Calculated properties

Crystal	Functional	E_rel (start = 0) [eV]
Si: silicon with 3 O added, structure 44a588	PBEsol	-0.68